DFT results

Si substituting for Al (site 1 of 2) in Ga2AlP3 (Pm) (1 in 4) was studied in SCAN+rVV10 (remark: doubtful: it includes the strain energy of another functional's geometry), where its substitution energy equals 2.04 eV. A neutral Pd-on-Zr antisite in MgZrPtPd (F-43m) (32-atom cell, from the pure elements) was studied in r2SCAN+rVV10, where its E_form equals 1.37 eV.